Calculated properties

Pd4Au3Sn (I4/mmm) | r2SCAN meta-GGA | (ρλ)_max (worst transport axis): 13.3 ×10⁻¹⁶ Ω m²
La₉Mg₅Ni₄ (P4/mmm) | r2SCAN meta-GGA | (ρλ)_max (worst transport axis): 38.6 ×10⁻¹⁶ Ω m²
BaSr2Re2O9 (R-3m) | r2SCAN meta-GGA | (ρλ)_max (worst transport axis): 80.8 ×10⁻¹⁶ Ω m²
ScRh₆Al₅ (Cmmm) | r2SCAN meta-GGA | (ρλ)_max (worst transport axis): 21.8 ×10⁻¹⁶ Ω m²
Ba4IrBr4 (C2/m) | r2SCAN+rVV10 | (ρλ)_max (worst transport axis): 717 ×10⁻¹⁶ Ω m²
ScHfZn2 (P4/mmm) | r2SCAN meta-GGA | (ρλ)_max (worst transport axis): 17.4 ×10⁻¹⁶ Ω m²
V₃Rh (Cmcm) | r2SCAN meta-GGA | (ρλ)_max (worst transport axis): 14.4 ×10⁻¹⁶ Ω m²
Mg₆Ir₁₁B₆ (Pmmm) | r2SCAN meta-GGA | (ρλ)_max (worst transport axis): 42.8 ×10⁻¹⁶ Ω m²
In4GeS3 (Pmmn) | r2SCAN+rVV10 | (ρλ)_max (worst transport axis): 58.4 ×10⁻¹⁶ Ω m²
Y₂RhIr₄Ge₃ (P4̄m2) | r2SCAN meta-GGA | (ρλ)_max (worst transport axis): 48.3 ×10⁻¹⁶ Ω m²
Au₂InBi (Pm) | r2SCAN meta-GGA | (ρλ)_max (worst transport axis): 14.0 ×10⁻¹⁶ Ω m²
Sc₆PtSb₂ (P6̄2m) | r2SCAN meta-GGA | (ρλ)_max (worst transport axis): 52.5 ×10⁻¹⁶ Ω m² | degree of transport spin polarisation: 55 %
BaSr₂In₉ (R3̄m) | r2SCAN meta-GGA | (ρλ)_max (worst transport axis): 18.5 ×10⁻¹⁶ Ω m²
V₂MoCo (P4/mmm) | r2SCAN meta-GGA | (ρλ)_max (worst transport axis): 11.8 ×10⁻¹⁶ Ω m² | degree of transport spin polarisation: 9 %
Sc2CuAs (P21/m) | r2SCAN meta-GGA | (ρλ)_max (worst transport axis): 24.8 ×10⁻¹⁶ Ω m²
Sc₆Pd₂S (P2₁/c) | r2SCAN meta-GGA | (ρλ)_max (worst transport axis): 38.0 ×10⁻¹⁶ Ω m² | degree of transport spin polarisation: -11 %